| Compound | Symmetry | Case | Functional | CQ(⁶⁹Ga) [MHz] | Site spin magnetisation (Voronoi-cell integration) [electrons] |
|---|---|---|---|---|---|
| wurtzite GaN | P63mc | Sn-F pair (Sn_Ga–F_i), charge +1, spin 1/2, about C1 symmetry, nucleus: Ga with 4 N at 1.94 to 1.95 Å, 1.95 Å from the atom with the most spin | r²SCAN on HSE06 geometries | 16.2 | -0.008 |